Simulation summary

Within PBEsol, Mn substituting for Ti in TiNi2Al3 in P4/mmm (1 in 4) is found to have a lattice constant a of 2.842 Å, a lattice constant c of 9.550 Å, a mean distance from the doped site to its 12 nearest neighbours of 2.773 Å and a change in volume per atom of -1.479 %. Within r2SCAN, the point defect In_{Pb} in CuHf₅Pb₃ in P6₃/mcm, no. 193 (1/12 substitution) is found to have a lattice constant a of 8.652 Å, a lattice constant c of 5.857 Å, a mean distance from the doped site to its 13 nearest neighbours of 3.192 Å and a change in volume per atom of -0.151 %. The point defect As_{S} (site 1 of 4) in S₈TiVZr₂ in P3̄m1, no. 164 (1/24 substitution) was studied in r2SCAN+D3(BJ), where its lattice constant a equals 3.527 Å, its lattice constant c equals 22.65 Å, its mean distance from the doped site to its 3 nearest neighbours equals 2.563 Å and its change in volume per atom equals -0.615 %. Within r2SCAN, CaO2 in C2/c is found to have a lattice constant a of 7.086 Å, a lattice constant b of 3.557 Å, a lattice constant c of 6.690 Å and a β of the conventional cell of 118.9 °. Within r2SCAN, the point defect Ga_{Ge} (site 3 of 3) in ordered Ge₀.₇₅Si₀.₂₅ in Pmc2₁, no. 26 (1/24 substitution) is found to have a lattice constant a of 3.936 Å, a lattice constant b of 6.839 Å, a lattice constant c of 6.542 Å, a mean distance from the doped site to its 4 nearest neighbours of 2.411 Å and a change in volume per atom of -0.004 %. The point defect Ag_{Pd} in CuNiPdSn in Pmmm, no. 47 (12.5% Ag doping) was studied in r2SCAN, where its lattice constant a equals 3.732 Å, its lattice constant b equals 3.813 Å, its lattice constant c equals 4.011 Å, its mean distance from the doped site to its 12 nearest neighbours equals 2.748 Å and its change in volume per atom equals 0.666 %. Zn substituting for S (site 2 of 3) in ZrS3 in P21/m (1 in 36) was studied in rVV10 (remark: doubtful: the k-mesh, or the interpolation on it, may be too coarse), where its lattice constant a equals 5.100 Å, its lattice constant b equals 3.675 Å, its lattice constant c equals 9.047 Å, its mean distance from the doped site to its nearest neighbour equals 2.312 Å and its change in volume per atom equals -1.577 %. Within r2SCAN, purple plague (Al₂Au) in Fm3̄m, no. 225 is found to have a lattice constant a of 6.007 Å. Experimentally, it has a = 5.99 Å (C1 (fluorite or antifluorite type)). The point defect Mg_{Zn} in chalcopyrite-type GeP₂Zn (1/8 substitution) was studied in r2SCAN, where its lattice constant a equals 5.482 Å, its lattice constant c equals 10.74 Å, its mean distance from the doped site to its 4 nearest neighbours equals 2.470 Å and its change in volume per atom equals 1.352 %. The point defect Nb_{V} in MoNiPtV in Pmmm, no. 47 (1/8 substitution) was studied in r2SCAN, where its lattice constant a equals 3.633 Å, its lattice constant b equals 3.774 Å, its lattice constant c equals 3.963 Å, its mean distance from the doped site to its 12 nearest neighbours equals 2.723 Å and its change in volume per atom equals 1.139 %. The point defect Zn_{In} in InPdZr₆ in Pm3̄, no. 200 (1/4 substitution) was studied in r2SCAN, where its lattice constant a equals 5.533 Å, its mean distance from the doped site to its 12 nearest neighbours equals 3.067 Å and its change in volume per atom equals -0.968 %. Within r2SCAN, La2YNi in P4mm is found to have a lattice constant a of 3.515 Å, a lattice constant c of 9.303 Å, a density of 6.145 g/cm³, a mean distance to the nearest neighbour of 3.089 Å and a shortest distance between two atoms of 2.899 Å. Fe₃La₂ in P3̄m1, no. 164 was studied in r2SCAN, where its lattice constant a equals 4.124 Å and its lattice constant c equals 8.183 Å. Within PBEsol, a (001) film of Ag₈Au₂Zn (thickness t ≈ 12 Å (ordered-cell indices)) is found to have a lattice constant a of 4.025 Å, a lattice constant b of 14.60 Å, a mean distance to the nearest neighbour of 2.769 Å and a height between the outermost atoms of 11.34 Å. URhGa5 in P4/mmm was studied in PBEsol, where its lattice constant a equals 4.260 Å and its lattice constant c equals 6.687 Å. As measured, URhGa5 (P4/mmm) has a = 4.299, c = 6.8 Å (HoGa5Co type). The point defect Pb_{Sn} in O₈SiSn₆ in I4̄m2, no. 119 (1/12 substitution) was studied in r2SCAN, where its lattice constant a equals 7.377 Å, its lattice constant c equals 10.27 Å, its mean distance from the doped site to its 2 nearest neighbours equals 2.226 Å and its change in volume per atom equals 0.566 %. Within r2SCAN+D3(BJ), the point defect Br_{S} (next to 3 Ti) in MoS₂Se₂Ti in P3m1, no. 156 (1/8 substitution) is found to have a lattice constant a of 3.317 Å, a lattice constant c of 12.66 Å, a mean distance from the doped site to its 3 nearest neighbours of 2.636 Å and a change in volume per atom of 1.499 %. As substituting for Sn (site 1 of 6) in Sn3Ge2 in C2 (1 in 18) was studied in r2SCAN, where its lattice constant a equals 6.211 Å, its lattice constant b equals 31.03 Å, its lattice constant c equals 4.401 Å, its mean distance from the doped site to its 4 nearest neighbours equals 2.642 Å and its change in volume per atom equals -0.633 %. GaNb in I4₁/amd, no. 141 was studied in r2SCAN, where its lattice constant a equals 3.654 Å, its lattice constant c equals 19.80 Å, its density equals 8.172 g/cm³, its mean distance to the nearest neighbour equals 2.529 Å and its shortest distance between two atoms equals 2.428 Å. The point defect La_{W} in monoclinic O₄WZn (1/4 substitution) was studied in r2SCAN, where its lattice constant a equals 4.855 Å, its lattice constant b equals 5.633 Å, its lattice constant c equals 5.267 Å, its mean distance from the doped site to its 6 nearest neighbours equals 2.407 Å and its change in volume per atom equals 9.115 %. The point defect Cs_{Ba} in Au₄Ba₂SbSn₃ in C222, no. 21 (1/6 substitution) was studied in PBEsol, where its lattice constant a equals 6.865 Å, its lattice constant b equals 6.848 Å, its lattice constant c equals 11.03 Å, its mean distance from the doped site to its 16 nearest neighbours equals 3.711 Å and its change in volume per atom equals 0.842 %. Al₂AsIn₄N₅ in Cm, no. 8 was studied in r2SCAN, where its lattice constant a equals 13.40 Å, its lattice constant b equals 3.425 Å and its lattice constant c equals 8.348 Å. Within r2SCAN, Cu₄PtTa in F4̄3m, no. 216 is found to have a lattice constant a of 6.740 Å. GeMo₃Nb₃Sn in R3, no. 146 was studied in r2SCAN, where its lattice constant a equals 7.228 Å and its lattice constant c equals 8.870 Å.